DFT results

r²SCAN run on NbRu6In5 (Cmmm, no. 65) finished: g(E_F) = 0.62 per eV per atom
r²SCAN+U run on TbCr3(BO3)4 (R32, no. 155) finished: atomic volume = 10 Å^3/atom